DFT (PBEsol) predicts that a (100) film of WGeSi (about 8 Å thick, with Pt for the outermost Ge) has a mean nearest-neighbour distance of 2.582 angstrom, a thickness excluding van der Waals radii of 6.601 angstrom and a nearest-neighbour distance from a substitution site to the rest of the slab of 2.601 angstrom. DFT (PBEsol) predicts that monoclinic PtAs2 (space group C2/m) has a DOS near E_F (about ±0.2 eV) of 0.347 states/eV per atom.